Calculations on the gas-phase reaction GaH2I → GaH + HI with transition-state theory on PBE0-D3(BJ) (remark: not checked against measurements; the saddle lies below the separated products) yield a log10 of the HPL rate constant k∞ in s⁻¹ at 200 °C of -6.6, a log10 of the HPL rate constant k∞ in s⁻¹ at 300 °C of -3.0 and a log10 of the HPL rate constant k∞ in s⁻¹ at 400 °C of -0.5.
Calculations on the gas-phase reaction SiH3(OSiH3) → SiH2 + SiH3(OH) with transition-state theory on PBE0-D3(BJ) (remark: not checked against measurements; the saddle lies below the separated products) yield a log10 of the HPL rate constant k∞ in s⁻¹ at 200 °C of -22.3, a log10 of the HPL rate constant k∞ in s⁻¹ at 300 °C of -15.9 and a log10 of the HPL rate constant k∞ in s⁻¹ at 400 °C of -11.4.
Calculations on the gas-phase reaction TaO(NMe2)3 → Ta(O)H(NMe2)2 + MeN=CH2 with transition-state theory on r2SCAN-D4//PBE0-D3(BJ) (remark: not checked against measurements; the saddle lies below the separated products) yield a log10 of the HPL rate constant k∞ in s⁻¹ at 200 °C of -8.1, a log10 of the HPL rate constant k∞ in s⁻¹ at 300 °C of -4.3 and a log10 of the HPL rate constant k∞ in s⁻¹ at 400 °C of -1.6.
Calculations on the gas-phase reaction P(NiPr2)3 → PH(NiPr2)2 + iPrN=CMe2 with transition-state theory on r2SCAN-D4//PBE0-D3(BJ) (remark: not checked against measurements) yield a log10 of the HPL rate constant k∞ in s⁻¹ at 200 °C of -18.6, a log10 of the HPL rate constant k∞ in s⁻¹ at 300 °C of -12.9 and a log10 of the HPL rate constant k∞ in s⁻¹ at 400 °C of -8.9.
With transition-state theory on ωB97M(2)//PBE0-D3(BJ), we obtain for the gas-phase reaction Zr(NMe2)3(NEt2) → Zr(NHEt)(NMe2)3 + C2H4 (remark: not checked against measurements) a log10 of the HPL rate constant k∞ in s⁻¹ at 200 °C of -17.2, a log10 of the HPL rate constant k∞ in s⁻¹ at 300 °C of -11.9 and a log10 of the HPL rate constant k∞ in s⁻¹ at 400 °C of -8.1.
Calculations on the gas-phase reaction Zr(OMe)3(OiPr) → Zr(OH)(OMe)3 + propene with transition-state theory on CCSD(T)//PBE0-D3(BJ) (remark: not checked against measurements) yield a log10 of the HPL rate constant k∞ in s⁻¹ at 200 °C of -16.8, a log10 of the HPL rate constant k∞ in s⁻¹ at 300 °C of -11.4 and a log10 of the HPL rate constant k∞ in s⁻¹ at 400 °C of -7.7.
Calculations on the gas-phase reaction SiF3(NHtBu) → SiF3(NH2) + Me2C=CH2 with transition-state theory on PBE0-D3(BJ) (remark: not checked against measurements) yield a log10 of the HPL rate constant k∞ in s⁻¹ at 200 °C of -16.3, a log10 of the HPL rate constant k∞ in s⁻¹ at 300 °C of -11.0 and a log10 of the HPL rate constant k∞ in s⁻¹ at 400 °C of -7.3.
Calculations on the gas-phase reaction Sn(vinyl)Cl3 → SnHCl3 + C2H2 with transition-state theory on PBE0-D3(BJ) (remark: not checked against measurements) yield a log10 of the HPL rate constant k∞ in s⁻¹ at 200 °C of -25.9, a log10 of the HPL rate constant k∞ in s⁻¹ at 300 °C of -19.0 and a log10 of the HPL rate constant k∞ in s⁻¹ at 400 °C of -14.1.
Calculations on the gas-phase reaction InH2(NEt2) → InH3 + EtN=CHMe with transition-state theory on CCSD(T)//PBE0-D3(BJ) (remark: not checked against measurements) yield a log10 of the HPL rate constant k∞ in s⁻¹ at 200 °C of -1.2, a log10 of the HPL rate constant k∞ in s⁻¹ at 300 °C of 1.3 and a log10 of the HPL rate constant k∞ in s⁻¹ at 400 °C of 3.0.
With transition-state theory on ωB97M-V//PBE0-D3(BJ), we obtain for the gas-phase reaction SeH(NiPr2) → Se + HNiPr2 (remark: not checked against measurements; the products need a change of spin) a log10 of the HPL rate constant k∞ in s⁻¹ at 200 °C of -2.4, a log10 of the HPL rate constant k∞ in s⁻¹ at 300 °C of 0.3 and a log10 of the HPL rate constant k∞ in s⁻¹ at 400 °C of 2.2.
Calculations on the gas-phase reaction SiMe3(OEt) → SiMe3(OH) + C2H4 with transition-state theory on PBE0-D3(BJ) (remark: not checked against measurements) yield a log10 of the HPL rate constant k∞ in s⁻¹ at 200 °C of -15.7, a log10 of the HPL rate constant k∞ in s⁻¹ at 300 °C of -10.6 and a log10 of the HPL rate constant k∞ in s⁻¹ at 400 °C of -6.9.
With transition-state theory on r2SCAN-D4//PBE0-D3(BJ), we obtain for the gas-phase reaction Al(vinyl)Cl2 → AlHCl2 + C2H2 (remark: not checked against measurements; the saddle lies below the separated products) a log10 of the HPL rate constant k∞ in s⁻¹ at 200 °C of -9.1, a log10 of the HPL rate constant k∞ in s⁻¹ at 300 °C of -5.1 and a log10 of the HPL rate constant k∞ in s⁻¹ at 400 °C of -2.3.
Calculations on the gas-phase reaction TiCl3(NEt2) → TiCl3(NHEt) + C2H4 with transition-state theory on CCSD(T)//PBE0-D3(BJ) (remark: not checked against measurements) yield a log10 of the HPL rate constant k∞ in s⁻¹ at 200 °C of -18.7, a log10 of the HPL rate constant k∞ in s⁻¹ at 300 °C of -13.0 and a log10 of the HPL rate constant k∞ in s⁻¹ at 400 °C of -9.0.
Calculations on the gas-phase reaction Si(OMe)3(O2CH) → SiH(OMe)3 + CO2 with transition-state theory on r2SCAN-D4//PBE0-D3(BJ) (remark: not checked against measurements) yield a log10 of the HPL rate constant k∞ in s⁻¹ at 200 °C of -10.4, a log10 of the HPL rate constant k∞ in s⁻¹ at 300 °C of -6.3 and a log10 of the HPL rate constant k∞ in s⁻¹ at 400 °C of -3.4.
With transition-state theory on PBE0-D3(BJ), we obtain for the gas-phase reaction AsH2Et → AsH3 + C2H4 (remark: not checked against measurements) a log10 of the HPL rate constant k∞ in s⁻¹ at 200 °C of -15.1, a log10 of the HPL rate constant k∞ in s⁻¹ at 300 °C of -10.1 and a log10 of the HPL rate constant k∞ in s⁻¹ at 400 °C of -6.5.
With transition-state theory on CCSD(T)//PBE0-D3(BJ), we obtain for the gas-phase reaction AlH2(OtBu) → AlH2(OH) + Me2C=CH2 (remark: not checked against measurements) a log10 of the HPL rate constant k∞ in s⁻¹ at 200 °C of -14.7, a log10 of the HPL rate constant k∞ in s⁻¹ at 300 °C of -9.7 and a log10 of the HPL rate constant k∞ in s⁻¹ at 400 °C of -6.1.
Calculations on the gas-phase reaction GeMe3(iBu) → GeHMe3 + Me2C=CH2 with transition-state theory on ωB97M(2)//PBE0-D3(BJ) (remark: not checked against measurements) yield a log10 of the HPL rate constant k∞ in s⁻¹ at 200 °C of -27.3, a log10 of the HPL rate constant k∞ in s⁻¹ at 300 °C of -20.2 and a log10 of the HPL rate constant k∞ in s⁻¹ at 400 °C of -15.2.
With transition-state theory on CCSD(T)//PBE0-D3(BJ), we obtain for the gas-phase reaction P(NEtMe)3 → PH(NEtMe)2 + MeN=CHMe (remark: not checked against measurements) a log10 of the HPL rate constant k∞ in s⁻¹ at 200 °C of -16.6, a log10 of the HPL rate constant k∞ in s⁻¹ at 300 °C of -11.3 and a log10 of the HPL rate constant k∞ in s⁻¹ at 400 °C of -7.6.
With transition-state theory on ωB97M-V//PBE0-D3(BJ), we obtain for the gas-phase reaction Zr(NMe2)3(NEtMe) → ZrH(NMe2)3 + MeN=CHMe (remark: not checked against measurements; the saddle lies below the separated products) a log10 of the HPL rate constant k∞ in s⁻¹ at 200 °C of -4.7, a log10 of the HPL rate constant k∞ in s⁻¹ at 300 °C of -1.6 and a log10 of the HPL rate constant k∞ in s⁻¹ at 400 °C of 0.6.
With transition-state theory on r2SCAN-D4//PBE0-D3(BJ), we obtain for the gas-phase reaction Zr(NMe2)(OMe)3 → ZrH(OMe)3 + MeN=CH2 (remark: not checked against measurements; the saddle lies below the separated products) a log10 of the HPL rate constant k∞ in s⁻¹ at 200 °C of -5.7, a log10 of the HPL rate constant k∞ in s⁻¹ at 300 °C of -2.4 and a log10 of the HPL rate constant k∞ in s⁻¹ at 400 °C of -0.2.
With transition-state theory on ωB97M(2)//PBE0-D3(BJ), we obtain for the gas-phase reaction InH2(SiH3) → InH + SiH4 (remark: not checked against measurements) a log10 of the HPL rate constant k∞ in s⁻¹ at 200 °C of -4.7, a log10 of the HPL rate constant k∞ in s⁻¹ at 300 °C of -1.8 and a log10 of the HPL rate constant k∞ in s⁻¹ at 400 °C of 0.2.
With transition-state theory on ωB97M(2)//PBE0-D3(BJ), we obtain for the gas-phase reaction SiH3(OtBu) → SiH3(OH) + Me2C=CH2 (remark: not checked against measurements) a log10 of the HPL rate constant k∞ in s⁻¹ at 200 °C of -12.4, a log10 of the HPL rate constant k∞ in s⁻¹ at 300 °C of -7.8 and a log10 of the HPL rate constant k∞ in s⁻¹ at 400 °C of -4.6.
Calculations on the gas-phase reaction ZrCl3(OtBu) → ZrCl3(OH) + Me2C=CH2 with transition-state theory on PBE0-D3(BJ) (remark: not checked against measurements) yield a log10 of the HPL rate constant k∞ in s⁻¹ at 200 °C of -7.7, a log10 of the HPL rate constant k∞ in s⁻¹ at 300 °C of -3.9 and a log10 of the HPL rate constant k∞ in s⁻¹ at 400 °C of -1.2.
Calculations on the gas-phase reaction Si(OMe)3(OiPr) → Si(OH)(OMe)3 + propene with transition-state theory on ωB97M(2)//PBE0-D3(BJ) (remark: not checked against measurements) yield a log10 of the HPL rate constant k∞ in s⁻¹ at 200 °C of -14.3, a log10 of the HPL rate constant k∞ in s⁻¹ at 300 °C of -9.4 and a log10 of the HPL rate constant k∞ in s⁻¹ at 400 °C of -5.9.